We ran SCAN on ordered PbCdS1.5Se0.5 (Pmm2, orthorhombic) and found that its hole mass (harmonic mean over directions) is 0.779 m_e and its median energy of the optical transitions is 4.668 eV.
We ran r2SCAN meta-GGA on Mg6Te5Se (C2/m) (+1.2% shear strain between [001] and [010]) and found that its hole mass (harmonic mean over directions) is 0.379 m_e, its energy relative to the unstrained cell is 0.404 meV/atom and its shear stress is 0.425 GPa.
We ran r2SCAN meta-GGA on LiBa2CuAs2 (P-6m2, hexagonal) and found that its hole mass (harmonic mean over directions) is 0.164 m_e.
We ran r2SCAN meta-GGA on InAl4P2As3 (I-4m2) and found that its hole mass (harmonic mean over directions) is 0.300 m_e, its shear modulus (Hill average) is 42.99 GPa, its Young's modulus (Hill average) is 108.8 GPa, its elastic constant C11 is 144.3 GPa and its elastic constant C12 is 31.01 GPa.
When ilmenite-type MgGeO3 (R-3, rhombohedral) (uniaxial strain ε = +0.5% along [0001]) is calculated with DFT (PBEsol), the hole mass (harmonic mean over directions) is 1.887 m_e, the energy relative to the unstrained cell is 0.143 meV/atom and the uniaxial stress, positive in tension is 1.309 GPa.
We ran vdW-DF2 on Pb2AlNbO6 (Fm-3m, cubic) (lattice fixed to that of Ba2AlNbO6) (remark: doubtful) and found that its hole mass (harmonic mean over directions) is 0.812 m_e.
When SrPbCl6 (R-3m, rhombohedral) is calculated with r²SCAN+D3(BJ) (remark: doubtful), the hole mass (harmonic mean over directions) is 0.889 m_e.
When wolframite-type InVO4 (P2/c, monoclinic) ((100)-plane biaxial strain: +2%, cell clamped out of plane) is calculated with optB88-vdW, the hole mass (harmonic mean over directions) is 1.218 m_e.
We ran DFT (PBEsol) on BaHfV2O8 (P-3m1) (remark: doubtful) and found that its hole mass (harmonic mean over directions) is 2.126 m_e.
We ran DFT (PBEsol) on bixbyite Y2O3 and found that its hole mass (harmonic mean over directions) is 2.367 m_e.
When BeHgZn3Se5 (C2, monoclinic) (ordered, space group C2, 50% unlike pairs) is calculated with DFT (PBEsol), the hole mass (harmonic mean over directions) is 0.208 m_e.
We ran r2SCAN meta-GGA on palmierite-type Ba3Nb2O8 (R-3m) and found that its hole mass (harmonic mean over directions) is 1.711 m_e.